DFT results

## MnIn2S2Se2 [C2], neutral antisite manganese on the indium sublattice (Mn_In) (site 1 of 2), 35-site supercell
DFT-r2SCAN results
mean outward shift of the defect site's first shell of neighbours: -0.098 Å
largest shift of a host atom: 0.121 Å

## Ga7P6As [R3], neutral Ga vacancy (site 1 of 3), 28-atom cell
DFT-r2SCAN results
mean outward shift of the defect site's first shell of neighbours: -0.038 Å
largest shift of a host atom: 0.054 Å

## ordered Ba0.5Sr0.5ZnSi0.5Sn0.5 [P3m1], neutral zinc vacancy (V_Zn) (next to 3 Sn), 24-site supercell
DFT-r2SCAN results
mean outward shift of the defect site's first shell of neighbours: -0.051 Å
largest shift of a host atom: 0.051 Å

## In5GaP6 [C2], neutral phosphorus vacancy (V_P) (site 1 of 3), 36-site supercell
DFT-r2SCAN results
mean outward shift of the defect site's first shell of neighbours: -0.296 Å
largest shift of a host atom: 0.432 Å

## RbTi5Se8 [C2/m], neutral Ti vacancy (site 3 of 3), 28-atom cell
DFT-r2SCAN results
mean outward shift of the defect site's first shell of neighbours: -0.001 Å
largest shift of a host atom: 0.113 Å

## Ba2SiSe4 [Ama2], neutral barium vacancy (V_Ba) (8-fold site), 28-site supercell
DFT-r2SCAN results
remark: doubtful: a label or description may not fit the structure that was computed
mean outward shift of the defect site's first shell of neighbours: -0.045 Å
largest shift of a host atom: 0.498 Å

## Ba2Sr3In5Sn [P-6m2], neutral strontium vacancy (V_Sr) (14-fold site), 33-site supercell
DFT-r2SCAN results
mean outward shift of the defect site's first shell of neighbours: -0.112 Å
largest shift of a host atom: 0.668 Å

## CaMg2La [Fm-3m], neutral Mg vacancy, 32-atom cell
DFT-r2SCAN results
mean outward shift of the defect site's first shell of neighbours: -0.014 Å
largest shift of a host atom: 0.085 Å